Simulation summary

optB88-vdW//rev-vdW-DF2 predicts that Ru(OH)_ads → Ru_ads + OH_ads on ruthenium (0001) (remark: the same calculation in rev-vdW-DF2 missed its lab check) has a forward activation barrier from the adsorbed reactant of 0.81 eV.